GeSiO4 in P-421m; DFT (r2SCAN); lattice constant a 4.295 Å; lattice constant c 5.561 Å